- AgCuAl2Se4 in #82: DFT-HSE06 heat of formation -0.78 eV per atom
- ordered Sr0.5Ca0.5Ag in #123: DFT-r2SCAN heat of formation -0.26 eV per atom
- ordered TiSi0.25Ge0.75Te in #121: vdW-DF3-opt2 (remark: doubtful: it relaxed to a cell whose proportions differ from the given one's by over 8%) heat of formation -0.61 eV per atom
- Ba2LuZrO6 in #12: MS-B86bl (remark: doubtful: it includes the strain energy of another functional's geometry) heat of formation -2.93 eV per atom